First-principles data

A surface W atom (bonded to 10 W, and to O and C of the adsorbate; 0.1 Å above the adsorbate-free surface's top heavy atom) beside intact adsorbed CO on clean (110) surface of tungsten (coverage 0.88 per nm²) was studied in r2SCAN+rVV10, where its shortest W–W bond equals 2.73 angstrom, its longest W–W bond equals 3.17 angstrom, its W–O bond length to the adsorbate equals 2.20 angstrom and its W–C bond length to the adsorbate equals 2.21 angstrom.